Relaxed structures from a DFT study of interstitial Ni at the Ga core of the Lomer edge dislocation in GaAs (F-43m)

They can include metastable forms and reference structures, such as a clean host or a free molecule. Learned potentials proposed many of the starting structures, and made any amorphous part.

The defect in the dipole's cell (As280Ga280Ni), relaxed in r2SCAN:
561
Lattice="19.9079 -20.1493 -2.0116 19.9108 20.1493 1.9971 0 0 16.0337" pbc="T T T"
Ga 19.938 -18.005 -0.007
As 22.027 -16.564 -0.008
As 18.065 -16.511 -0.007
Ga 24.428 -12.279 -0.009
Ga 20.436 -12.247 -0.008
Ga 16.543 -12.139 -0.006
Ga 12.631 -11.976 -0.005
As 26.519 -10.892 -0.01
As 18.529 -10.751 -0.007
As 22.45 -10.809 -0.009
As 10.617 -10.67 -0.004
As 14.637 -10.675 -0.006
Ga 8.635 -6.672 -0.003
Ga 12.599 -6.671 -0.005
Ga 16.498 -6.561 -0.006
Ga 20.369 -6.475 -0.008
Ga 24.378 -6.468 -0.01
Ga 28.468 -6.378 -0.011
Ga 32.584 -6.378 -0.012
As 10.616 -5.358 -0.004
As 6.73 -5.22 -0.003
As 14.504 -5.221 -0.005
As 18.357 -5.037 -0.008
As 22.32 -5.027 -0.009
As 26.357 -4.975 -0.01
As 34.695 -4.975 -0.012
As 30.526 -4.855 -0.011
Ga 9.401 -1.232 -0.002
Ga 11.838 -1.235 -0.004
Ga 5.538 -0.831 -0.006
Ga 15.696 -0.83 -0.011
Ga 1.534 -0.743 -0.001
Ga 19.701 -0.746 -0.009
Ga 23.733 -0.7 -0.009
Ga 37.319 -0.699 -0.014
Ga 27.822 -0.622 -0.01
Ga 33.231 -0.622 -0.012
As 19.547 -19.405 1.998
Ga 18.283 -15.095 1.997
Ga 22.24 -15.141 1.997
As 20.316 -13.67 1.997
As 24.32 -13.73 1.996
As 16.471 -13.516 1.998
Ga 18.528 -9.358 1.998
Ga 22.452 -9.364 1.995
Ga 26.499 -9.395 1.991
Ga 30.523 -9.399 1.987
Ga 10.617 -9.328 2
Ga 14.626 -9.329 1.999
As 8.608 -8.013 2.001
As 12.624 -8.012 1.999
As 16.577 -7.93 1.998
As 20.47 -7.898 1.996
As 24.464 -7.929 1.994
As 28.51 -7.875 1.993
Ga 10.617 -4.026 2
Ga 6.846 -3.86 2.001
Ga 14.389 -3.86 1.999
Ga 18.166 -3.626 1.997
Ga 22.134 -3.596 1.996
Ga 26.223 -3.52 1.994
Ga 34.829 -3.521 1.993
Ga 30.526 -3.362 1.993
As 8.793 -2.508 2
As 12.441 -2.51 2.001
As 5.115 -2.217 2.003
As 16.119 -2.217 1.998
As 20.055 -2.15 1.997
As 24.063 -2.118 1.996
As 36.989 -2.118 1.991
As 28.225 -2.024 1.994
As 32.827 -2.024 1.992
Ga 8.085 1.884 2.002
Ga 13.084 1.88 1.998
Ga 4.031 2.095 2.004
Ga 17.201 2.089 1.997
Ga 21.204 2.143 1.996
Ga 25.136 2.204 1.996
Ga 35.918 2.205 1.99
Ga 28.795 2.681 1.994
Ga 32.259 2.681 1.992
As 10.618 2.917 2
As 15.023 3.447 1.998
As 6.201 3.485 2.002
As 19.115 3.58 1.997
As 23.078 3.636 1.996
As 26.774 3.933 1.994
As 34.279 3.934 1.992
As 30.527 4.278 1.993
Ni 11.595 5.055 2.005
Ga 8.61 7.695 2.001
Ga 12.696 7.799 1.999
Ga 16.735 7.873 1.998
Ga 20.717 7.903 1.997
Ga 24.604 8.01 1.995
Ga 28.515 8.173 1.994
As 10.623 9.242 2.001
As 14.684 9.318 1.998
As 18.707 9.345 1.998
As 22.621 9.401 1.995
As 26.509 9.474 1.995
Ga 24.647 13.589 1.995
Ga 16.771 13.687 1.999
Ga 20.776 13.675 1.997
As 18.828 15.127 1.997
As 22.787 15.113 1.996
As 12.711 6.213 3.919
Ga 19.943 -18.004 4.002
As 22.034 -16.565 4.001
As 18.068 -16.511 4.001
Ga 24.421 -12.28 4.002
Ga 20.433 -12.247 4.001
Ga 16.541 -12.139 4.003
Ga 12.63 -11.976 4.004
As 26.498 -10.877 4.002
As 18.527 -10.751 4.002
As 22.445 -10.808 4.001
As 10.615 -10.67 4.005
As 14.636 -10.675 4.003
Ga 8.634 -6.671 4.006
Ga 12.599 -6.671 4.004
Ga 16.498 -6.561 4.003
Ga 20.369 -6.475 4.001
Ga 24.379 -6.469 3.998
Ga 28.469 -6.379 3.998
Ga 32.582 -6.38 3.997
As 10.616 -5.358 4.005
As 6.729 -5.22 4.006
As 14.504 -5.221 4.004
As 18.357 -5.037 4.002
As 22.32 -5.028 4
As 26.358 -4.976 3.999
As 34.694 -4.976 3.997
As 30.526 -4.856 3.998
Ga 9.401 -1.232 4.002
Ga 11.838 -1.234 4.005
Ga 5.537 -0.831 4.011
Ga 15.696 -0.83 4.006
Ga 1.533 -0.743 4.009
Ga 19.701 -0.745 4.002
Ga 23.733 -0.7 4
Ga 37.319 -0.7 3.996
Ga 27.822 -0.622 3.999
Ga 33.231 -0.622 3.997
As 7.73 0.517 4.017
As 13.506 0.514 4.007
As 3.667 0.693 4.009
As 17.57 0.689 4.003
As 21.595 0.743 4.001
As 25.628 0.816 4
As 35.426 0.818 3.995
As 29.283 1.343 3.998
As 31.77 1.344 3.997
Ga 10.501 4.565 4.022
Ga 6.367 4.918 4.018
Ga 14.873 4.912 3.983
Ga 18.907 5.008 3.999
Ga 22.863 5.053 4
Ga 26.685 5.307 3.998
Ga 34.369 5.307 3.996
Ga 30.527 5.579 3.997
As 8.536 6.213 4.024
As 16.827 6.415 3.999
As 20.83 6.479 4
As 24.673 6.633 3.999
As 28.519 6.839 3.998
As 32.535 6.84 3.996
Ga 14.66 10.775 4.011
Ga 18.695 10.787 4.004
Ga 22.617 10.793 4
Ga 26.518 10.819 3.999
As 16.692 12.235 4.009
As 24.568 12.221 4
As 12.633 12.274 4.004
As 20.677 12.253 4.002
Ga 22.978 16.523 4.001
Ga 19.012 16.556 4.003
As 21.091 18.002 4.001
As 19.55 -19.404 6.006
Ga 18.287 -15.095 6.005
Ga 22.252 -15.141 6.005
As 20.324 -13.671 6.005
As 24.34 -13.736 6.004
As 16.474 -13.517 6.007
Ga 18.527 -9.357 6.007
Ga 22.451 -9.364 6.005
Ga 26.494 -9.39 6.005
Ga 10.616 -9.328 6.009
Ga 14.625 -9.329 6.007
As 8.607 -8.013 6.01
As 12.623 -8.012 6.008
As 16.576 -7.93 6.007
As 20.468 -7.897 6.006
As 24.46 -7.926 6.004
As 28.512 -7.88 6.001
Ga 10.616 -4.026 6.009
Ga 6.847 -3.859 6.009
Ga 14.388 -3.86 6.008
Ga 18.166 -3.627 6.007
Ga 22.134 -3.596 6.004
Ga 26.223 -3.521 6.003
Ga 34.828 -3.522 6.002
Ga 30.526 -3.363 6.002
As 8.793 -2.506 6.007
As 12.44 -2.511 6.009
As 5.115 -2.218 6.016
As 16.118 -2.217 6.01
As 20.054 -2.15 6.006
As 24.062 -2.118 6.004
As 36.989 -2.118 6
As 28.225 -2.025 6.003
As 32.827 -2.024 6.001
Ga 8.165 1.911 6.012
Ga 13.076 1.908 5.998
Ga 4.042 2.096 6.013
Ga 17.191 2.098 6.003
Ga 21.198 2.145 6.004
Ga 25.133 2.205 6.004
Ga 35.92 2.206 5.999
Ga 28.794 2.682 6.002
Ga 32.259 2.682 6.001
As 10.609 3.095 6.019
As 6.223 3.467 6.013
As 15.008 3.474 5.998
As 19.107 3.585 6.005
As 23.074 3.637 6.005
As 26.772 3.933 6.003
As 34.28 3.934 6
As 30.526 4.279 6.001
Ga 8.577 7.722 6.017
Ga 12.612 7.701 5.98
Ga 16.714 7.865 6.003
Ga 20.707 7.901 6.005
Ga 24.599 8.01 6.004
Ga 28.512 8.173 6.003
As 10.604 9.236 5.998
As 14.624 9.255 5.994
As 18.691 9.338 6.006
As 22.613 9.398 6.004
As 26.505 9.474 6.004
Ga 24.647 13.589 6.004
Ga 16.772 13.687 6.012
Ga 20.776 13.675 6.007
As 18.828 15.127 6.009
As 22.787 15.113 6.006
Ga 19.945 -18.003 8.01
As 22.038 -16.565 8.009
As 18.07 -16.511 8.009
Ga 24.427 -12.282 8.008
Ga 20.436 -12.248 8.009
Ga 16.542 -12.139 8.011
Ga 12.63 -11.976 8.012
As 26.507 -10.882 8.007
As 18.529 -10.752 8.01
As 22.45 -10.811 8.008
As 10.615 -10.671 8.013
As 14.636 -10.676 8.011
Ga 8.634 -6.671 8.014
Ga 12.597 -6.67 8.012
Ga 16.497 -6.561 8.011
Ga 20.368 -6.474 8.01
Ga 24.376 -6.465 8.007
Ga 28.47 -6.383 8.006
Ga 32.582 -6.386 8.005
As 10.615 -5.357 8.014
As 6.729 -5.22 8.014
As 14.503 -5.22 8.013
As 18.356 -5.037 8.011
As 22.318 -5.026 8.009
As 26.359 -4.977 8.007
As 34.692 -4.98 8.005
As 30.526 -4.859 8.006
Ga 9.4 -1.232 8.012
Ga 11.835 -1.232 8.011
Ga 5.548 -0.821 8.016
Ga 15.684 -0.82 8.01
Ga 1.537 -0.741 8.017
Ga 19.696 -0.742 8.01
Ga 23.731 -0.699 8.008
Ga 37.32 -0.698 8.003
Ga 27.821 -0.622 8.007
Ga 33.231 -0.621 8.005
As 7.745 0.53 8.016
As 13.486 0.534 8.011
As 3.672 0.694 8.018
As 17.56 0.697 8.009
As 21.59 0.745 8.009
As 25.625 0.817 8.009
As 35.427 0.818 8.003
As 29.283 1.344 8.006
As 31.769 1.344 8.005
Ga 10.61 4.634 8.014
Ga 6.394 4.911 8.017
Ga 14.835 4.908 8.007
Ga 18.888 5.009 8.009
Ga 22.853 5.054 8.009
Ga 26.681 5.307 8.007
Ga 34.371 5.307 8.005
Ga 30.526 5.579 8.006
As 8.574 6.213 8.016
As 12.649 6.206 8
As 16.797 6.412 8.009
As 20.816 6.478 8.009
As 24.667 6.632 8.007
As 28.517 6.838 8.007
As 32.535 6.839 8.005
Ga 10.618 10.739 8.01
Ga 14.641 10.743 8.005
Ga 18.689 10.782 8.011
Ga 22.614 10.792 8.009
Ga 26.517 10.819 8.008
As 16.676 12.216 8.009
As 24.566 12.22 8.008
As 12.631 12.267 8.01
As 20.672 12.25 8.01
Ga 22.978 16.523 8.012
Ga 19.012 16.555 8.013
As 21.091 18.002 8.011
As 19.55 -19.405 10.013
Ga 18.287 -15.095 10.014
Ga 22.252 -15.141 10.013
As 20.324 -13.671 10.013
As 24.34 -13.736 10.011
As 16.474 -13.517 10.015
Ga 18.528 -9.358 10.014
Ga 22.451 -9.365 10.011
Ga 26.495 -9.39 10.009
Ga 10.616 -9.328 10.017
Ga 14.625 -9.33 10.015
As 8.607 -8.014 10.018
As 12.623 -8.013 10.016
As 16.576 -7.93 10.015
As 20.469 -7.898 10.013
As 24.46 -7.926 10.01
As 28.512 -7.88 10.011
Ga 10.617 -4.023 10.017
Ga 6.847 -3.859 10.018
Ga 14.387 -3.858 10.016
Ga 18.163 -3.623 10.014
Ga 22.132 -3.595 10.013
Ga 26.223 -3.521 10.01
Ga 34.829 -3.522 10.008
Ga 30.526 -3.363 10.009
As 8.793 -2.505 10.017
As 12.441 -2.505 10.017
As 5.119 -2.213 10.019
As 16.113 -2.211 10.014
As 20.052 -2.147 10.014
As 24.061 -2.118 10.012
As 36.99 -2.118 10.006
As 28.225 -2.025 10.01
As 32.827 -2.025 10.008
Ga 8.18 1.912 10.019
Ga 13.052 1.914 10.015
Ga 4.048 2.099 10.021
Ga 17.183 2.1 10.014
Ga 21.194 2.146 10.013
Ga 25.131 2.206 10.013
Ga 35.92 2.207 10.007
Ga 28.793 2.682 10.01
Ga 32.259 2.682 10.009
As 10.612 3.106 10.017
As 6.234 3.467 10.019
As 14.995 3.47 10.015
As 19.1 3.586 10.014
As 23.07 3.638 10.013
As 26.771 3.933 10.011
As 34.281 3.934 10.009
As 30.526 4.279 10.01
Ga 8.595 7.719 10.018
Ga 12.635 7.712 10.016
Ga 16.712 7.864 10.015
Ga 20.705 7.901 10.014
Ga 24.598 8.009 10.012
Ga 28.512 8.173 10.011
As 10.617 9.236 10.017
As 14.63 9.261 10.016
As 18.689 9.336 10.015
As 22.612 9.398 10.012
As 26.504 9.473 10.012
Ga 24.646 13.589 10.012
Ga 16.763 13.674 10.016
Ga 20.773 13.673 10.015
As 18.821 15.12 10.015
As 22.785 15.111 10.015
Ga 19.943 -18.004 12.017
As 22.034 -16.565 12.016
As 18.068 -16.511 12.017
Ga 24.421 -12.28 12.014
Ga 20.433 -12.248 12.017
Ga 16.541 -12.139 12.019
Ga 12.63 -11.976 12.02
As 26.498 -10.877 12.012
As 18.527 -10.751 12.018
As 22.446 -10.809 12.015
As 10.615 -10.67 12.021
As 14.636 -10.675 12.019
Ga 8.635 -6.671 12.021
Ga 12.598 -6.67 12.019
Ga 16.497 -6.561 12.019
Ga 20.369 -6.475 12.016
Ga 24.379 -6.469 12.016
Ga 28.469 -6.38 12.014
Ga 32.582 -6.38 12.013
As 10.616 -5.357 12.02
As 6.73 -5.22 12.022
As 14.504 -5.22 12.019
As 18.357 -5.038 12.016
As 22.32 -5.028 12.017
As 26.358 -4.976 12.014
As 34.694 -4.976 12.012
As 30.526 -4.856 12.013
Ga 9.4 -1.232 12.022
Ga 11.835 -1.232 12.023
Ga 5.548 -0.821 12.023
Ga 15.684 -0.82 12.019
Ga 1.536 -0.743 12.024
Ga 19.696 -0.742 12.018
Ga 23.731 -0.699 12.016
Ga 37.32 -0.699 12.011
Ga 27.821 -0.622 12.015
Ga 33.231 -0.621 12.012
As 7.745 0.53 12.022
As 13.486 0.534 12.02
As 3.671 0.694 12.023
As 17.56 0.697 12.018
As 21.59 0.745 12.017
As 25.626 0.817 12.016
As 35.427 0.818 12.011
As 29.283 1.343 12.014
As 31.77 1.344 12.013
Ga 10.611 4.634 12.021
Ga 6.395 4.911 12.021
Ga 14.835 4.908 12.024
Ga 18.888 5.008 12.019
Ga 22.853 5.054 12.018
Ga 26.681 5.307 12.015
Ga 34.371 5.307 12.013
Ga 30.526 5.579 12.014
As 8.574 6.213 12.02
As 12.649 6.206 12.033
As 16.797 6.412 12.021
As 20.816 6.478 12.018
As 24.667 6.632 12.016
As 28.517 6.838 12.015
As 32.535 6.839 12.013
Ga 10.618 10.739 12.024
Ga 14.641 10.743 12.027
Ga 18.689 10.782 12.019
Ga 22.614 10.792 12.017
Ga 26.516 10.818 12.016
As 16.676 12.216 12.022
As 20.671 12.25 12.018
As 24.566 12.22 12.016
As 12.631 12.267 12.023
Ga 22.981 16.526 12.017
Ga 19.012 16.555 12.016
As 21.092 18.003 12.016
As 19.547 -19.405 14.022
Ga 18.283 -15.095 14.022
Ga 22.24 -15.141 14.021
As 20.316 -13.67 14.021
As 24.321 -13.731 14.019
As 16.471 -13.516 14.023
Ga 18.528 -9.358 14.022
Ga 22.452 -9.365 14.02
Ga 26.499 -9.396 14.022
Ga 30.523 -9.4 14.024
Ga 10.617 -9.328 14.025
Ga 14.626 -9.329 14.023
As 8.609 -8.012 14.026
As 12.624 -8.012 14.024
As 16.577 -7.93 14.023
As 20.469 -7.898 14.021
As 24.464 -7.929 14.021
As 28.51 -7.875 14.019
Ga 10.616 -4.026 14.025
Ga 6.847 -3.859 14.026
Ga 14.389 -3.861 14.024
Ga 18.166 -3.627 14.02
Ga 22.134 -3.597 14.02
Ga 26.223 -3.52 14.019
Ga 34.829 -3.521 14.016
Ga 30.526 -3.362 14.018
As 8.793 -2.506 14.026
As 12.441 -2.511 14.025
As 5.115 -2.217 14.023
As 16.118 -2.218 14.018
As 20.054 -2.15 14.02
As 24.062 -2.118 14.02
As 36.99 -2.118 14.015
As 28.225 -2.024 14.019
As 32.827 -2.024 14.017
Ga 8.166 1.912 14.026
Ga 13.075 1.908 14.033
Ga 4.042 2.096 14.028
Ga 17.19 2.098 14.024
Ga 21.199 2.145 14.021
Ga 25.133 2.205 14.021
Ga 35.92 2.206 14.015
Ga 28.794 2.681 14.019
Ga 32.259 2.681 14.017
As 10.61 3.097 14.017
As 6.224 3.467 14.024
As 15.008 3.474 14.032
As 19.107 3.584 14.023
As 23.074 3.637 14.021
As 26.772 3.933 14.019
As 34.28 3.934 14.017
As 30.526 4.278 14.018
Ga 8.577 7.722 14.019
Ga 16.713 7.865 14.027
Ga 20.707 7.901 14.022
Ga 24.599 8.009 14.02
Ga 28.512 8.173 14.019
As 10.604 9.236 14.036
As 14.624 9.255 14.038
As 18.691 9.338 14.024
As 22.613 9.398 14.021
As 26.505 9.473 14.02
Ga 24.648 13.589 14.019
Ga 16.772 13.688 14.019
Ga 20.776 13.675 14.02
As 18.828 15.127 14.019
As 22.787 15.112 14.019
Ga 12.613 7.702 14.053
As 7.73 0.517 16.021
As 13.506 0.514 16.024
As 3.667 0.692 16.032
As 17.57 0.689 16.024
As 21.595 0.743 16.025
As 25.628 0.816 16.025
As 35.426 0.817 16.019
As 29.283 1.343 16.023
As 31.77 1.344 16.022
Ga 10.504 4.568 16.015
Ga 6.367 4.918 16.02
Ga 14.873 4.911 16.046
Ga 18.907 5.008 16.029
Ga 22.862 5.053 16.026
Ga 26.685 5.306 16.024
Ga 34.369 5.307 16.021
Ga 30.527 5.578 16.022
As 8.536 6.213 16.012
As 16.826 6.415 16.031
As 20.83 6.479 16.027
As 24.673 6.633 16.024
As 28.519 6.839 16.023
As 32.535 6.84 16.022
Ga 14.661 10.776 16.021
Ga 18.695 10.787 16.025
Ga 22.618 10.793 16.024
Ga 26.519 10.819 16.024
As 16.692 12.236 16.022
As 24.568 12.221 16.024
As 12.633 12.274 16.029
As 20.677 12.253 16.025
Ga 22.978 16.523 16.024
Ga 19.012 16.556 16.026
As 21.092 18.002 16.025
As 12.709 6.212 16.114
